DFT results

Tl$_3$BiTe$_3$ [R3m, No. 160]
functional: r²SCAN+rVV10
G: 6 GPa
Young's modulus: 16 GPa

Ca2Al2O5 [Ima2]
functional: r2SCAN
G: 86 GPa
Young's modulus: 217 GPa